Calculated properties

| Crystal | Symmetry | Case | Method | Remark | Result | measured |
|---|---|---|---|---|---|---|
| polar orthorhombic HfO₂ | Pca2₁ | W incorporated on the Hf sublattice (W_Hf), overall spin moment 0 μB when the defect charge is -4, 1 μB when it is -5 | r2SCAN meta-GGA | one charge is never the lowest (negative U); an unsure charge correction; one charge would lose its carrier to a band; the host itself traps this carrier about as well; this method missed its lab check | ε(-4/-5) − Ev 5.00 eV; Ec − ε(-4/-5) -0.06 eV | - |
| Si-I | - | complex of a Cr interstitial defect and In at a substitutional site (Crᵢ–In_Si), overall spin moment 4 μB when the defect charge is +1, 5 μB when it is 0 | HISS | this method missed its lab check | ε(+1/0) − Ev 0.44 eV; Ec − ε(+1/0) 0.98 eV | - |
| zinc-blende CdTe | F4̄3m | I incorporated on the Te sublattice (I_Te) | r2SCAN+rVV10 with HSE06 band edges + a hydrogenic model with r2SCAN's band mass | spin-orbit coupling matters here, and is left out; this method missed its lab check | ε(+1/0) − Ev 1.56 eV; Ec − ε(+1/0) 0.01 eV | CdTe (F-43m): defect level below the conduction band 14 meV (for I, donor, Te site, photoluminescence) |
| rhombohedral LaAlO3 | R-3c | Nb on La's site | DD-RSH-CAM | less sure for a partly filled d or f shell; r2SCAN misplaces the host's 4f levels; the host's gap may be too wide | ε(+2/+1) − Ev 3.28 eV; Ec − ε(+2/+1) 3.14 eV; ε(+1/0) − Ev 3.99 eV; Ec − ε(+1/0) 2.43 eV; ε(0/-1) − Ev 5.74 eV; Ec − ε(0/-1) 0.67 eV | - |
| interstitial O in amorphous In-Ga-Zn oxide (In:Ga:Zn = 2:1:3) | - | at a site where it rests at charge 0 as a peroxide ion, with O bonded to Zn at 1.95 Å, Zn at 2.13 Å, In at 2.24 Å, and O bonded to Zn at 2.02 Å, Ga at 2.16 Å, Zn at 2.47 Å | r2SCAN meta-GGA | a learned potential made the glass; not checked against measurements, and a related check on crystals missed; one site in one model | ε(0/-2) − Ev 0.45 eV | - |
| O₄SiZr | I4₁/amd | complex of a H interstitial defect and Al incorporated on the Si sublattice (Hᵢ–Al_Si), ground-state configuration in each charge state | DD-r2SCAN | not checked against measurements | ε(+1/0) − Ev 0.97 eV; d(ET − EV)/dp, +1/0 level -4 meV/GPa; pressure dependence of the (+1/0) level depth below EC, d(EC − ET)/dP 31 meV/GPa | - |
| wurtzite AlN | P63mc | B on Al's site next to a vacancy of N, net spin 1 μB at charge -2 and 0 μB at charge -3, in a metastable form at charge -2 | r2SCAN meta-GGA | it has rearranged away from the named sites; one charge is never the lowest (negative U); the same atoms are lower as another defect; this method missed its lab check | ε(-2/-3) − Ev 4.47 eV; Ec − ε(-2/-3) 0.44 eV | - |
| ordered Ga₀.₅Al₀.₅Sb | P4̄m2 | N incorporated on the Sb sublattice (N_Sb), ordered alloy | HSE06 hybrid DFT | spin-orbit coupling matters here, and is left out; a charge may not be stable | ε(0/-2) − Ev 1.06 eV; Ec − ε(0/-2) 0.04 eV | - |
| YAG (Al₅O₁₂Y₃) | Ia3̄d | Pb incorporated on the Al sublattice (Pb_Al), lattice site of multiplicity 16 and Wyckoff letter a, bonded to 6 O, bond lengths averaging 1.92 Å | r2SCAN with HSE06 band edges | spin-orbit coupling matters here, and is left out; the host's gap may be too narrow; this method missed its lab check | ε(+1/-1) − Ev 3.75 eV; Ec − ε(+1/-1) 2.50 eV | - |
| hexagonal La2O3 | P-3m1 | Al on La's site next to Zr on La's site, in its lowest form at each charge | r2SCAN meta-GGA | not checked against measurements | ε(+1/-1) − Ev 3.89 eV; d(ET − EV)/dp, +1/-1 level 6 meV/GPa; pressure dependence of the (+1/-1) level depth below EC, d(EC − ET)/dP -4 meV/GPa | - |
| wurtzite OZn | P6₃mc | complex of S incorporated on the O sublattice and N incorporated on the O sublattice (S_O–N_O), ground-state configuration in each charge state | DD-r2SCAN | its two charges lie on unlike sites or axes; not checked against measurements | ε(0/-1) − Ev 2.20 eV; d(ET − EV)/dp, 0/-1 level -2 meV/GPa; pressure dependence of the (0/-1) level depth below EC, d(EC − ET)/dP 17 meV/GPa | - |
| rhombohedral Bi₂Se₃ | - | Ta incorporated on the Bi sublattice (Ta_Bi) | HSE06 + a hydrogenic model with r2SCAN's band mass | spin-orbit coupling matters here, and is left out; less sure for a partly filled d or f shell; this method missed its lab check | ε(+2/+1) − Ev 0.84 eV; Ec − ε(+2/+1) 0.00 eV; ε(+1/0) − Ev 0.84 eV; Ec − ε(+1/0) 0.00 eV | - |
| corundum (Al₂O₃) | - | complex of N incorporated on the O sublattice and Ge incorporated on the Al sublattice (N_O–Ge_Al), ground-state configuration in each charge state | HSE06 hybrid DFT | not checked against measurements | ε(+1/0) − Ev 1.97 eV; d(ET − EV)/dp, +1/0 level -3 meV/GPa; pressure dependence of the (+1/0) level depth below EC, d(EC − ET)/dP 54 meV/GPa | - |
| α-quartz O₂Si | - | complex of P incorporated on the Si sublattice and C incorporated on the O sublattice (P_Si–C_O), overall spin moment 1 μB when the defect charge is 0, 0 μB when it is -1 | r2SCAN meta-GGA | this method missed its lab check | ε(0/-1) − Ev 4.20 eV; Ec − ε(0/-1) 2.41 eV | - |
| 4H-CSi | - | complex of Mg incorporated on the Si sublattice and B incorporated on the Si sublattice (Mg_Si–B_Si), both defects at cubic (k) sites of the Si sublattice, net magnetic moment 2 μB when the charge is -1 and 1 μB when it is -2 | HISS | the spin is unsure; this method missed its lab check | ε(-1/-2) − Ev 1.30 eV; Ec − ε(-1/-2) 2.38 eV | - |
| sinoite (N₂OSi₂) | - | B incorporated on the O sublattice (B_O) | G0W0 from r2SCAN + r2SCAN relaxation energies | an unsure finite-size correction; the host's gap may be too narrow; not converged with the cell's size; not checked against measurements | ε(-2/-3) − Ev 6.75 eV | - |
| Al2SbAs | P-4m2 | Ta on Al's site, an ordered alloy | r2SCAN+rVV10 with HSE06 band edges | spin-orbit coupling matters here, and is left out; less sure for a partly filled d or f shell | ε(+1/0) − Ev 0.67 eV; Ec − ε(+1/0) 0.66 eV | - |
| Sn atom inserted into amorphous La₂O₃ | - | averaged over cells with only the lowest-energy site of each counted | r2SCAN+rVV10 on r2SCAN geometries | not checked against measurements; a learned potential made the glass | ε(+4/+2) − Ev 1.32 eV; ε(+2/0) − Ev 2.90 eV | - |
| ZB InP | - | Cr incorporated on the In sublattice (Cr_In), ground-state configuration in each charge state | r2SCAN meta-GGA | - | ε(0/-1) − Ev 0.84 eV; d(ET − EV)/dp, 0/-1 level 17 meV/GPa; pressure dependence of the (0/-1) level depth below EC, d(EC − ET)/dP 68 meV/GPa | InP (F-43m): defect level above the valence band 0.94 eV (for Cr, single acceptor (0/-)) |
| O₆Pb₂TiZr | R3m | Au incorporated on the Ti sublattice (Au_Ti) | DD-RSH-CAM | spin-orbit coupling matters here, and is left out; less sure for a partly filled d or f shell | ε(+1/-1) − Ev 1.35 eV; Ec − ε(+1/-1) 3.07 eV; ε(-1/-3) − Ev 1.54 eV; Ec − ε(-1/-3) 2.87 eV | - |
| monoclinic Ga₂O₃ | - | Cu interstitial defect (Cuᵢ) | HSE06 hybrid DFT | a lower state may be missing; less sure for a partly filled d or f shell; a charge may not be stable; the carriers may be the host's own; the host's gap may be too narrow; this method missed its lab check | ε(+3/+2) − Ev 0.18 eV | - |
| HfZrO4 | Pc | Y on Zr's site next to interstitial H, net spin 1 μB at charge -1 and 0 μB at charge -2, in a metastable form at charge -2 | r2SCAN meta-GGA | one charge is never the lowest (negative U); this method missed its lab check | ε(-1/-2) − Ev 2.14 eV; Ec − ε(-1/-2) 2.33 eV | - |